Simulation summary

formula; system; theory; remark; core-level Ru 3d5/2 binding energy (from the Fermi level, calibrated to one measured line) [eV]; core-level Ru 3d5/2 binding-energy shift (relative to the substrate's own line) [eV]
Ru(0001) with 1 ML of H in fcc sites; "surface Ru atom (bonded to 2 H and 9 Ru, and to C of the adsorbate; 0.1 Å above the adsorbate-free surface's top heavy atom) beside intact adsorbed 3-hexyne, adsorbed at an areal density of 0.99/nm²"; RPBE ΔSCF on r2SCAN+rVV10 geometries; "its lab check passed, but had no case like this; at best metastable, as a reacted form is lower; a bond of the surface opens"; 279.95; -0.04